| compound | symmetry | method | result |
|---|---|---|---|
| V₄RhPt | F4̄3m, #216 | SCAN | density of states N(E) averaged over approximately EF ± 0.2 eV 0.818 states/eV per atom |
| MgCu₂TiTe₄ | Pmm2, #25 | CHGNet 0.3.0 (machine-learned potential) | cell volume per atom 29.3 Å^3/atom |